## pyrite-type PtSb2 [Pa-3]
r2SCAN + SOC results
remark: The undoped crystal's own electrons and holes change the coefficient by 10 μV/K or more up to 10¹⁹ per cm³ at 300 K, up to 10²⁰ at 600 K and up to 10²⁰ at 900 K, and the second set's often at heavier doping and lower temperature too. Those values hang on the gap, and on giving electrons and holes the same relaxation time. HSE06 gives these bands a gap of 0.11 eV
intrinsic thermopower at 300 K: 51 uV/K
intrinsic thermopower at 600 K: 63 uV/K
intrinsic thermopower at 900 K: 45 uV/K

## NaAlP$_{2}$S$_{6}$ [Fdd2], at 600 K
DFT-r2SCAN results
cubic-to-harmonic force ratio in percent at classical thermal displacements: 22
4ph percentage of the scattering rate of heat-carrying modes: 14
percentage contribution of tunneling to thermal conductivity: 32